Simulation summary

## trisilylamine adsorbed on hydroxylated bixbyite In2O3(111), with 3.4 bridging OH per nm², coverage 0.56 per nm², intact
ωB97M-V//r2SCAN+rVV10 results
remark: not checked against measurements; at best metastable, as a reacted form is lower in r2SCAN+rVV10; a bond of the surface opens
E_ads (negative for stable adsorption): -1.41 eV

## layered hexagonal (held flat) AlN with Mg on 16.7% of the cation sites and Si on 16.7% of the cation sites, clamped to the wurtzite phase's (0001) plane at +2% biaxial strain, one quasi-random Al32Mg8Si8N48 cell
PBEsol results
remark: not checked against measurements
unit-cell parameter a: 3.188 Å
lattice parameter c: 4.315 Å

## reaction AlCl* + H* → Al* + HCl* on Al/Cu-terminated θ-CuAl2(101)
r2SCAN+rVV10//rev-vdW-DF2 results
remark: this method puts whole depositions too far uphill
Δ_rE for separately adsorbed species: 1.74 eV

## GaN (gallium mononitride), Be-In pair (Be_Ga–In_Ga), charge 0, spin 1/2, about C1 symmetry, nucleus: Ga with 4 N at 1.93 to 1.95 Å, 1.94 Å from the atom with the most spin
HSE06 results
⁶⁹Ga quadrupole coupling constant: 14.2 MHz
η_EFG: 0.17
site spin magnetisation (Voronoi-cell integration): -0.005 electrons
N_s↑ − N_s↓ in the atom's PAW sphere: -0.005 electrons
local p-channel spin population (PAW-sphere projection): -0.011 electrons
d-projected spin magnetization within the atom's PAW sphere: 0.009 electrons